DFT results

Crystal & Symmetry & Case & Functional & Remark & Result \\
\hline
Pb$_2$CSe$_2$ & I$\bar{4}$m2 & As$_{C}$, 1/5 substitution & r2SCAN+rVV10 & - & mean density of states in a window of roughly ±0.4 eV centred on E$_F$ 0.203 states/eV per atom \\
WC-type tantalum arsenide & - & +1.5% biaxial strain in the (0001) plane & PBE & - & mean density of states in a window of roughly ±0.4 eV centred on E$_F$ 0.204 states/eV per atom \\
Fe (iron) & Fm$\bar{3}$m & - & rev-vdW-DF2 & doubtful & mean density of states in a window of roughly ±0.4 eV centred on E$_F$ 1.661 states/eV per atom \\
ordered W$_{0.75}$Mo$_{0.25}$Te$_{1.75}$Se$_{0.25}$ & Pm & - & PBE+D3(BJ) & - & mean density of states in a window of roughly ±0.4 eV centred on E$_F$ 0.300 states/eV per atom; mixing energy relative to W$_3$MoTe$_8$ and W$_3$MoSe$_8$ in the Pm structure 15.32 meV atom⁻¹ \\
LiBeIrCu & F$\bar{4}$3m & Ni$_{Ir}$, 25% Ni substitution & LDA & doubtful & mean density of states in a window of roughly ±0.4 eV centred on E$_F$ 0.287 states/eV per atom \\
Ru$_5$Pt & P$\bar{6}$m2 & neutral V$_{Ru}$ (site 1 of 3), biaxially strained by +1.5% in the (0001) plane, cell of 24 atoms & r2SCAN+SOC & - & mean density of states in a window of roughly ±0.4 eV centred on E$_F$ 1.032 states/eV per atom \\
TiHfCN & R3m & neutral V$_{Ti}$, 28 atoms/cell & rev-vdW-DF2 & - & mean density of states in a window of roughly ±0.4 eV centred on E$_F$ 0.205 states/eV per atom \\
ordered Hf$_{0.5}$Zr$_{0.25}$Ti$_{0.25}$N & Pmmm & C$_{N}$ (next to 4 Hf and 2 Ti), 1/16 substitution & PBEsol & - & mean density of states in a window of roughly ±0.4 eV centred on E$_F$ 0.329 states/eV per atom \\
TaNbCN & P3m1 & neutral C$_{N}$, 36 atoms/cell & r²SCAN & - & mean density of states in a window of roughly ±0.4 eV centred on E$_F$ 0.525 states/eV per atom \\
Ga$_2$AsBi & R3m & - & LDA & - & mean density of states in a window of roughly ±0.4 eV centred on E$_F$ 0.126 states/eV per atom \\
KHg$_2$ & Imma & La$_{K}$, 1/8 substitution & optB88-vdW & - & mean density of states in a window of roughly ±0.4 eV centred on E$_F$ 0.526 states/eV per atom \\
L10 titanium aluminide & - & - & revPBE & - & mean density of states in a window of roughly ±0.4 eV centred on E$_F$ 0.900 states/eV per atom \\
FeSe (ferrous selenide) & - & P$_{Se}$ in a sheet, 5.56% P substitution & PBE & doubtful & mean density of states in a window of roughly ±0.4 eV centred on E$_F$ 0.873 states/eV per atom \\
Li$_2$AgSn & F$\bar{4}$3m & Pd$_{Ag}$, 1/8 substitution & r²SCAN & - & mean density of states in a window of roughly ±0.4 eV centred on E$_F$ 0.265 states/eV per atom \\
HfTi3Si8 & C2 & - & r²SCAN & - & mean density of states in a window of roughly ±0.4 eV centred on E$_F$ 0.257 states/eV per atom \\
VTaC$_2$ & R$\bar{3}$m & W$_{V}$, 14.3% W substitution & PBE+rVV10L & - & mean density of states in a window of roughly ±0.4 eV centred on E$_F$ 0.406 states/eV per atom \\
CaIn$_2$ & P6$_3$/mmc & Ga$_{In}$, doped with 25% gallium and biaxially strained by -2.4% in the (0001) plane & AM05 & - & mean density of states in a window of roughly ±0.4 eV centred on E$_F$ 0.173 states/eV per atom \\
ordered Ta$_{0.75}$Nb$_{0.25}$ & Fm$\bar{3}$m & - & PBE & - & mean density of states in a window of roughly ±0.4 eV centred on E$_F$ 1.299 states/eV per atom \\
monoclinic Cr$_5$Te$_8$ & C2/m & - & PBEsol & - & mean density of states in a window of roughly ±0.4 eV centred on E$_F$ 0.419 states/eV per atom; spin polarization P close to the Fermi level 58.42 %; largest atomic spin magnetic moment 2.884 Bohr magnetons \\
Nb & Im-3m & W substituting for Nb, 1 in 32 & r²SCAN & - & mean density of states in a window of roughly ±0.4 eV centred on E$_F$ 1.346 states/eV per atom \\
Pd$_4$SeO$_3$ & I$\bar{4}$2m & - & PBEsol & - & mean density of states in a window of roughly ±0.4 eV centred on E$_F$ 0.312 states/eV per atom; mixing energy relative to PdO and PdSe in the P42/mmc structure 120.2 meV atom⁻¹ \\
WC-type tantalum mononitride & - & neutral O$_{i}$, 36 atoms/cell & r²SCAN & - & mean density of states in a window of roughly ±0.4 eV centred on E$_F$ 0.034 states/eV per atom \\
C15 ZrZn2 & Fd-3m & neutral Zn vacancy, 24-atom cell & PBEsol & doubtful & mean density of states in a window of roughly ±0.4 eV centred on E$_F$ 0.978 states/eV per atom \\
V$_3$S$_4$ (trivanadium tetrasulfide) & P6$_3$/m & - & r²SCAN & - & mean density of states in a window of roughly ±0.4 eV centred on E$_F$ 0.510 states/eV per atom \\
Hf2SeTe3 & P3m1 & Cl substituting for Se, 1 in 4 & optB88-vdW & - & mean density of states in a window of roughly ±0.4 eV centred on E$_F$ 0.424 states/eV per atom \\
ordered SnS$_{0.75}$SeTe$_{0.25}$ & P3m1 & - & rev-vdW-DF2 & - & mean density of states in a window of roughly ±0.4 eV centred on E$_F$ 0.189 states/eV per atom \\
ordered LiFeSTe$_{0.25}$Se$_{0.75}$ & P3m1 & - & PBE & - & mean density of states in a window of roughly ±0.4 eV centred on E$_F$ 0.784 states/eV per atom; mixing energy relative to LiFeSSe and LiFeSTe in the P3m1 structure -7.195 meV atom⁻¹ \\
MoGeSi & Pmn2$_1$ & neutral V$_{Ge}$ (8-fold site), 24 atoms/cell & r²SCAN & - & mean density of states in a window of roughly ±0.4 eV centred on E$_F$ 0.344 states/eV per atom \\
MgAl & Pmma & - & r²SCAN & - & mean density of states in a window of roughly ±0.4 eV centred on E$_F$ 0.368 states/eV per atom; maximum zone-centre vibrational frequency of the computational cell 318.2 cm-1; mixing energy relative to Mg and Al in the P63/mmc structure 0.499 meV atom⁻¹ \\
TiCu & Amm2 & Zr$_{Ti}$ (site 3 of 3), 8.33% Zr substitution & LDA & - & mean density of states in a window of roughly ±0.4 eV centred on E$_F$ 0.996 states/eV per atom \\
Zr$_2$CSn MAX phase & P6$_3$/mmc & Si$_{C}$, 1/8 substitution & PBEsol & - & mean density of states in a window of roughly ±0.4 eV centred on E$_F$ 0.397 states/eV per atom \\
CoNiSi$_4$ & R$\bar{3}$m & Ge$_{Si}$ (10-fold site), 1/16 substitution & LDA & - & mean density of states in a window of roughly ±0.4 eV centred on E$_F$ 0.205 states/eV per atom \\